{"compound": "zircon-type tantalum borate", "method": "DFT-r2SCAN", "remark": "with a line 67% as strong at 569 cm⁻¹", "dominant Raman peak position (shifts > 50 cm⁻¹) [cm-1]": 982}
{"compound": "AlAsO4", "space_group": "Cmmm", "method": "DFT-r2SCAN", "dominant Raman peak position (shifts > 50 cm⁻¹) [cm-1]": 855, "Raman scattering efficiency of the strongest peak above 50 cm⁻¹ [10⁻⁹ per cm and steradian]": 320.7, "total Raman scattering efficiency above 50 cm⁻¹ (excluding LO modes) [10⁻⁹ per cm and steradian]": 387.1, "fraction of the total integrated Raman intensity in the strongest peak [%]": 83, "maximum zone-center phonon frequency without the nonanalytic correction [cm-1]": 855}